crystal  space group  case  measured  functional  result
tetragonal BaPbNb₂O₆  P4/mmm  -  -  GGA-PBE  N(E) within ~0.2 eV of E_F 0.288 states/eV per atom
orthorhombic HfZr₂TaSi₄  Pmmm  at 3 GPa  -  GGA-PBEsol  N(E) within ~0.2 eV of E_F 0.489 states/eV per atom
AgCuO  Cmcm  +3% biaxial strain in the (100) plane  -  GGA-PBEsol  a 4.517 Å; lattice parameter b 6.042 Å; cell length c 6.027 Å; calculated density 7.568 g/cm^3; mean nearest-neighbor separation 1.989 Å; d_min(O–first shell) 1.828 Å
orthorhombic ordered In₀.₂₅Ga₀.₇₅P₀.₇₅Sb₀.₂₅  Pmm2  -  -  PET-OMat-S (machine-learned potential)  E_f -0.3 eV/atom
PdNi  Pmmn  -  -  GGA-PBE  net spin moment 0.5 μB/atom
ordered WSe₁.₅Te₀.₅  -  free-standing 2D crystal, +3% uniaxial strain in its plane, at right angles to a shortest lattice vector  -  GGA-PBEsol  E_strained − E_unstrained 9.463 meV atom⁻¹; uniaxial membrane stress (negative in compression) 3.178 N/m
tetragonal ordered AlAs₀.₅Sb₀.₅  P4̄m2  -  -  SCAN  calculated bandgap energy 1.0 eV
trigonal ordered ZnS₀.₅Te₀.₅  P3m1  -1.5% biaxial strain in the (11-20) plane  unstrained ZnS0.5Te0.5 (alloy): band gap 2.36 eV  GGA-PBEsol  calculated bandgap energy 0.2 eV
Os4HgPb  P-6m2  -  -  LDA  N(E) within ~0.2 eV of E_F 1.560 states/eV per atom; maximum local spin moment 0.000 Bohr magnetons
ordered W₀.₅Mo₀.₅Te₂  -  free-standing 2D crystal  -  HSE03  electron affinity χ 3.6 eV
tetragonal MgVO₂S  P4/mmm  -  -  GGA-PBE  E_f -1.7 eV/atom
MoSeTe  -  free-standing 2D crystal, +1.5% uniaxial strain in its plane, at right angles to a shortest lattice vector, other dimensions held  -  HSE06@PBE  calculated bandgap energy 1.6 eV